HLE16 gives a thin film exposing the (100) face of BaMgAsF (approximately 11 Å thick, indexed in the unit cell of the ordered structure) a calculated minimum direct energy gap of 2.022 eV.
r2SCAN+D4 gives Bi substituting for Se in a sheet of Th2S2SeH2 (1-in-4 replacement) a workfunction of 6.69 eV.
PBEsol predicts that Pd substituting for Ni (5-fold site) in SrNi2Ga2 (Cmme) (1 in 12) has an electronic density of states near the Fermi level (within about 0.4 eV) of 0.596 states/eV per atom.
r2SCAN+D3(BJ)-ATM predicts that a (010)-oriented surface of Ga5P3As2 (Cm, monoclinic) (t_film = 7.8 Å) (remark: doubtful: it includes the strain energy of another functional's geometry) has a surface energy per unit area of 0.93 J/m^2.
OFR2 predicts that MgLaPdAg (R3m, rhombohedral) has an electronic density of states near the Fermi level (within about 0.2 eV) of 0.559 states/eV per atom and a Fermi velocity averaged over the Fermi surface of 5.117 10⁵ m/s.
LDA gives Ba3Au2In7 (R-3m) an electronic density of states near the Fermi level (within about 0.4 eV) of 0.496 states/eV per atom.
HLE16 predicts that a (010)-oriented surface of Pb3CdSSe3 (Cm, monoclinic) (t_film = 8.4 Å) has a calculated minimum direct energy gap of 2.342 eV.
LDA gives a (001)-oriented surface of Y2AgSe (Cmcm, orthorhombic) (t_film = 6.2 Å) (remark: doubtful: it includes the strain energy of another functional's geometry) a surface energy per unit area of 1.34 J/m^2.
r²SCAN gives Sr3In3Sn2GeH3 (R3) a volume per atom of 23.8 Å³/atom.
r²SCAN predicts that a (100)-oriented surface of Sr2Sb (I4/mmm, tetragonal) (t_film = 12.4 Å) has a workfunction of 2.59 eV.
r2SCAN+rVV10 predicts that HfZrWTiTe8 (C2) has a calculated density of 7.439 g cm⁻³, a nearest-neighbor distance averaged over all atoms of 2.789 Å, a lattice parameter a of 13.52 Å, a lattice constant b of 7.631 Å, a lattice constant c of 6.587 Å and an angle β between the conventional lattice vectors a and c of 90.22 deg.
BLYP gives the (001) surface of TiPd4 (I4/m) (7.7 Å film) (remark: doubtful: it includes the strain energy of another functional's geometry) a surface energy per unit area of 1.03 J/m^2.